Computed values

ordered Sn0.375Si0.625 [P-43m] was studied in PET-OMat-S (machine-learned potential), where its lowest Γ-point phonon frequency excluding acoustic modes (imaginary reported as negative) equals 68.37 1/cm.
Within DFT (r2SCAN), In2B3N3P2 [Cm] is found to have a me* of 0.49 m0.
In2S3 [Cc] was studied in DFT (PBEsol), where its directionally averaged hole effective mass (harmonic mean) equals 0.603 m0.
Within DFT (PBE), CaZrGe2Si2 [Imm2] is found to have a volume per atom of 20 A^3/atom.